{"formula": "Lu2O2S", "sg": "P63/mmc", "xc": "PBEsol", "remark": "doubtful", "CBM effective mass [m₀]": 0.48}
{"formula": "Ba3Ta2O8", "sg": "R-3m", "xc": "r2SCAN+rVV10", "CBM effective mass [m₀]": 0.44}
{"formula": "AlIn3GeO8", "sg": "Cm", "xc": "PBEsol", "CBM effective mass [m₀]": 0.23}
{"formula": "Ag2AlF5", "sg": "Immm", "xc": "PBEsol", "CBM effective mass [m₀]": 0.54}
{"formula": "SrTlAlTeSe3", "sg": "Aem2", "xc": "r2SCAN+D3(BJ)-ATM+SOC", "CBM effective mass [m₀]": 0.18}
{"formula": "AgLi4NBr2", "sg": "R-3m", "xc": "HSE06", "CBM effective mass [m₀]": 0.31}
{"formula": "GaSBr", "sg": "Pmn21", "xc": "BEEF-vdW", "CBM effective mass [m₀]": 0.40}
{"formula": "ZrSiC2", "sg": "P3m1", "xc": "WC", "remark": "doubtful", "CBM effective mass [m₀]": 0.23}
{"formula": "Cs3InCl6", "sg": "R-3", "xc": "r²SCAN", "CBM effective mass [m₀]": 0.68}
{"formula": "ordered In0.2Al0.8Sb0.6As0.4", "sg": "I-4m2", "xc": "r2SCAN+D3(BJ)", "CBM effective mass [m₀]": 0.23}
{"formula": "Cu2InBSe4", "sg": "I-4", "xc": "r2SCAN+SOC", "CBM effective mass [m₀]": 0.11}
{"formula": "Cs3Ag2Cl2Br3", "sg": "I4/mmm", "xc": "r²SCAN", "CBM effective mass [m₀]": 0.40}